Formula  Space group  System  Theory  Remark  Result
PtGaS  P21  -  PBEsol  -  volume 17 Å³ per atom
rhombohedral VTi3C3N  #160  neutral carbon vacancy (Vac_{C}) (site 1 of 3), vs. pure elements, 32 atoms/cell  HSE06  doubtful: it includes the strain energy of another functional's geometry  E_form 1.3 eV
(110) cubic K3CrH6 surface  #225  slab thickness = 8.9 Å  HSE06  -  EA 1.7 eV
Ag2CuInS4  I-4  (100) surface, 14.0 Å film  HSE06  -  calculated E_gap 0.0 eV
tetragonal TaW3  #123  scandium substitutional on tantalum (ScTa), substituted fraction x = 1/8  r2SCAN  -  density of states N(E) averaged over approximately EF ± 0.4 eV 0.464 states/eV per atom
Tl5BiSe4  C2/m  -  r2SCAN  -  electron effective mass 0.22 m₀
monoclinic Zr4FeNiAs2  #6  -  AM05  -  density of states N(E) averaged over approximately EF ± 0.4 eV 0.797 states/eV per atom
monoclinic Cd5S3Se2  #5  -  HSE06  -  calculated largest gap near EF 1.799 eV; calculated highest occupied to lowest unoccupied eigenvalue gap 1.799 eV